Calculated properties

Formula, Case, Theory, net IAO charge on the outer-sphere waters [e]
[YF6]³⁻ anion in water, "octahedrally coordinated, singlet spin state", ωB97M-V/SMD//B3LYP-D4 with 12 explicit outer waters, -0.75
aqueous [Cr(HO2)(OH)(H2O)4]⁺ ion, "octahedral, quartet, ligand bound by 1 O, protonated at O; ligand, in any protonation state: peroxide", ωB97M-V/SMD//B3LYP-D4 with 12 explicit outer waters, 0.35
[Ni(C5H7O2)(OH)(H2O)3](aq), "octahedral, triplet, ligand bound by 2 carbonyl O; ligand, in any protonation state: acetylacetonate", ωB97M-V/SMD//B3LYP-D4 with 12 explicit outer waters, -0.16
aqueous [AgCl2]⁻, "linear, singlet", ωB97M-V/SMD//B3LYP-D4 with 12 explicit outer waters, -0.23
aqueous [Ca(HO2)(H2O)6]⁺ ion, "dodecahedral, singlet, ligand bound by 1 O and 1 OH, protonated at coordinated O; ligand, in any protonation state: peroxide", ωB97M-V/SMD//B3LYP-D4 with 12 explicit outer waters, 0.31
aqueous [MoCl(OH)(H2O)4]⁺ ion, S = 3/2 state in an octahedral environment, ωB97M-V/SMD//B3LYP-D4 with 12 explicit outer waters, 0.39
aqueous [Ag(C2H8N2)(H2O)2]⁺ ion, "roughly tetrahedral, singlet, ligand bound by 2 amine N; ligand, in any protonation state: ethylenediamine", ωB97M-V/SMD//B3LYP-D4 with 12 explicit outer waters, 0.22
aqueous [Ce(C4H4O6)(H2O)6]²⁺, "square antiprismatic, singlet, ligand bound by 1 alcohol O and 1 carboxyl O, protonated at alcohol O and carboxyl O; ligand, in any protonation state: L-tartrate", ωB97M-V/SMD//B3LYP-D4 with 12 explicit outer waters, 0.61
aqueous [HfCl3(H2O)5]⁺, "dodecahedral, singlet", ωB97M-V/SMD//B3LYP-D4 with 12 explicit outer waters, 0.60
[AgI3]2− in water, "trigonal planar, singlet", ωB97M-V/SMD//B3LYP-D4 with 12 explicit outer waters, -0.34
aqueous species Cu(C2H4NO2)(OH)⁻, "linear, singlet, ligand bound by 1 amine N; ligand, in any protonation state: glycinate", ωB97M-V/SMD//B3LYP-D4 with 12 explicit outer waters, -0.47
[TiO(C4H6O6)(H2O)4]2+ cation in aqueous media, "octahedral, singlet, ligand bound by 1 carboxyl O, protonated at alcohol O ×2 and carboxyl O ×2; ligand, in any protonation state: L-tartrate", ωB97M-V/SMD//B3LYP-D4 with 12 explicit outer waters, 0.67